At the optB88-vdW on rev-vdW-DF2 geometries level, an ordered monolayer of the carboxylic acid C12H24O3 (R-COOH → RCOO* + ½ H2, R = 11-hydroxyundecyl) on bare Pt(111) (5 molecules per nm², 1 per cell) (remark: not checked against measurements; noisy by about 0.05 eV) shows a work function Φ of the uncoated substrate of 5.99 eV. According to optB88-vdW on rev-vdW-DF2 geometries, an ordered monolayer of C6H6O (R-OH → RO* + H*, R = phenyl, H* on a surface anion) on bare (110) surface of RuO2 (molecular coverage 3.4 nm⁻², 2 per periodic cell) (remark: not checked against measurements; r2SCAN+rVV10's magnetism here may be an artefact; noisy by about 0.05 eV) has a work function Φ of the uncoated substrate of 5.76 eV. According to r2SCAN+rVV10 on rev-vdW-DF2 geometries, an ordered monolayer of the carboxylic acid C11H5F17O2 (R-COOH → RCOO* + ½ H2, R = 1H,1H,2H,2H-perfluorodecyl) on Ir(111) (clean surface) (molecular coverage 2.24 nm⁻², 1 per periodic cell) (remark: not checked against measurements) has a work function Φ of the uncoated substrate of 5.64 eV. According to optB88-vdW on rev-vdW-DF2 geometries, an ordered monolayer of the phosphonic acid C2H7O3P (R-PO(OH)2 → RPO3H* + ½ H2, R = ethyl) on Rh(111) (clean surface) (molecular coverage 3.22 nm⁻², 1 per periodic cell) (remark: not checked against measurements; noisy by about 0.05 eV) has a work function Φ of the uncoated substrate of 5.47 eV. At the BEEF-vdW on rev-vdW-DF2 geometries level, an ordered monolayer of the amine C6H7N (R-NH2 → RNH2*, R = phenyl) on Al(111) (clean surface) (molecular coverage 4.84 nm⁻², 2 per periodic cell) (remark: not checked against measurements) shows a work function Φ of the uncoated substrate of 4.28 eV. According to BEEF-vdW on rev-vdW-DF2 geometries, an ordered monolayer of the amine C4H11N (R-NH2 → RNH2*, R = butyl) on Cu(110) (clean surface) (molecular coverage 3.72 nm⁻², 1 per periodic cell) (remark: not checked against measurements) has a work function Φ of the uncoated substrate of 4.66 eV. According to optB88-vdW on rev-vdW-DF2 geometries, an ordered monolayer of the thiol C10H5F17S (R-SH → RS* + ½ H2, R = 1H,1H,2H,2H-perfluorodecyl) on bare θ-TaN(0001), Ta termination (molecular coverage 3.84 nm⁻², 2 per periodic cell) (remark: not checked against measurements; noisy by about 0.05 eV) has a work function Φ of the uncoated substrate of 5.26 eV. According to rev-vdW-DF2, an ordered monolayer of the thiol C7H8S (R-SH → RS* + ½ H2, R = benzyl) on Ag(111) (clean surface) (molecular coverage 3.47 nm⁻², 1 per periodic cell) (remark: not checked against measurements) has a work function Φ of the uncoated substrate of 4.81 eV. According to optB88-vdW on rev-vdW-DF2 geometries, an ordered monolayer of the thiol C18H38S (R-SH → RS* + ½ H2, R = octadecyl) on Ti(0001) (clean surface) (molecular coverage 3.85 nm⁻², 2 per periodic cell) (remark: not checked against measurements; r2SCAN+rVV10's magnetism here may be an artefact; noisy by about 0.05 eV) has a work function Φ of the uncoated substrate of 4.58 eV. According to optB88-vdW on rev-vdW-DF2 geometries, an ordered monolayer of the amine C8H19N (R-NH2 → RNH2*, R = octyl) on bare RuAl(110) (5.32 molecules per nm², 2 per cell) (remark: not checked against measurements; r2SCAN+rVV10's magnetism here may be an artefact; noisy by about 0.05 eV) has a work function Φ of the uncoated substrate of 4.91 eV. According to optB88-vdW on rev-vdW-DF2 geometries, an ordered monolayer of the phosphonic acid C8H19O3P (R-PO(OH)2 → RPO3* + H2, R = octyl) on bare Ni(111) (4.81 molecules per nm², 1 per cell) (remark: not checked against measurements; noisy by about 0.05 eV) has a work function Φ of the uncoated substrate of 5.39 eV. At the optB88-vdW on rev-vdW-DF2 geometries level, an ordered monolayer of the alkyne C12H5F17 (R-C≡CH → RCC* + ½ H2, R = 1H,1H,2H,2H-perfluorodecyl) on bare Au(111) (3.43 molecules per nm², 1 per cell) (remark: not checked against measurements; noisy by about 0.05 eV; without the herringbone reconstruction) shows a work function Φ of the uncoated substrate of 5.49 eV.